DFT (r2SCAN) run on Ta2AlC (P6_3/mmc, no. 194), Ti(Ta) defect (remark: not checked against measurements) finished: Ti impurity formation energy, referenced to bulk Ti and bulk Ta = -0.75 eV